Computed values

Crystal; Symmetry; Case; Method; Remark; Result
SiSe2; Ibam; at 8 GPa; LDA; -; calculated direct band gap 1.215 eV
tetragonal Hg-Hf-Ti compound HgHf₂Ti; P4/mmm, #123; at the lattice parameters of MgHf₂Ti; HSE06; -; average Fermi velocity 2.117 10⁵ m/s
tetragonal silver nickel aluminum oxide (AgNi₂AlO₄); I-42m, #121; +1.2% isotropic strain within the (110) plane; PBEsol; "doubtful: the cells may differ in a second way, such as a distortion that only some of them made, so their differences needn't come from the stated change; without LO-TO splitting"; highest optical phonon frequency at Γ 700 cm-1
beta-yttrium pyrosilicate; C2/m, #12; (001) plane strained biaxially by +2%, remaining dimensions unchanged; optB88-vdW; -; calculated bandgap energy 4.6 eV
tetragonal Ba₂Fe₂OS₂F₂; I4/mmm, #139; -; r2SCAN; -; net spin moment 0.9 μB/atom
tetragonal Sr-Ca-Al compound SrCa₂Al; P4mm, #99; -; optPBE-vdW; -; cell volume per atom 36 Å³/atom
orthorhombic In₂Al₂PSb₂As; Pmm2, #25; -; PBEsol; -; formation energy per atom -0.2 eV/atom
Hf2Ir2BiSb; P-4m2; -; HSE06; without LO-TO splitting; highest optical phonon frequency at Γ 195 cm-1
trigonal strontium bismuth oxide (SrBi₂O₆); P-31m, #162; -; r2SCAN; -; static dielectric constant ε_0 11
monoclinic MoSSe; P2₁/m, #11; at the lattice parameters of SnSSe; HSE06; -; net spin moment 0.7 μB/atom
rhombohedral indium aluminum sulfide (InAlS₃); R3c, #161; -; PBEsol; -; cell volume per atom 19 Å³/atom
tetragonal palladium indium germanide (Pd₅InGe); P4/mmm, #123; -; r2SCAN; -; cell volume per atom 16 Å³/atom